Calculated properties

| Compound | Symmetry | Case | Method | Remark | Electronic density of states near the Fermi level (within about 0.2 eV) [states/eV per atom] |
|---|---|---|---|---|---|
| Sc3GeN | P4/mbm | (101) surface, 7.1 Å film | r2SCAN meta-GGA | - | 0.754 |
| intermetallic MgMo$_4$Ir$_5$ | P4/mmm, #123 | - | HSE03 | - | 0.442 |
| intermetallic PtCu$_2$Al | C2/m, #12 | (010) slab, t$_{film}$ = 6.9 Å | DFT-LDA | doubtful | 0.391 |
| intermetallic TaCu$_2$Al | P4/mmm, #123 | (110) slab, t$_{film}$ = 6.1 Å | DFT (PBEsol) | doubtful | 0.647 |
| Sn$_3$Ge$_4$C | P3m1, #156 | (11$\bar{2}$0) slab, t$_{film}$ = 8.1 Å | WC | - | 0.368 |
| intermetallic Sc$_2$PdCu$_2$ | - | (110)-oriented slab, ca. 12 Å thick, in the ordered crystal's own setting, outermost Cu sites occupied by Au | HSE12 | - | 0.390 |
| intermetallic Au$_2$Cu$_3$Al$_2$ | C2/m, #12 | (001) slab, t$_{film}$ = 6.3 Å | DFT (PBEsol) | - | 0.438 |
| intermetallic AgCu | P4/nmm, #129 | (001) slab, t$_{film}$ = 14.0 Å | DFT (PBEsol) | - | 0.292 |
| intermetallic Hf$_6$MoAl | I4/mmm, #139 | (100) slab, t$_{film}$ = 9.0 Å | r2SCAN meta-GGA | - | 0.899 |
| iridium zinc germanide IrZn$_2$Ge | - | (0001)-oriented slab, ca. 8 Å thick, in the ordered crystal's own setting, outermost Zn sites occupied by Cu | DFT (PBEsol) | - | 0.479 |
| aluminum selenide Al$_5$Se$_8$ | - | (001)-oriented slab, ca. 10 Å thick, outermost selenium exchanged for sulfur | HSE06 hybrid DFT | - | 0.176 |
| BaCa2Mg2In2 | R-3m | - | MS-B86bl | - | 0.498 |